{"compound": "Si substituting for Co at the Σ3 (112)[1-10] symmetric tilt grain boundary in fluorite CoSi2", "system": "solute coverage 0.96 atoms/nm²", "method": "PBEsol", "remark": "not checked against measurements", "most-stable-site segregation energy, bulk CoSi2 same-site reference, negative when bound [eV]": -0.52}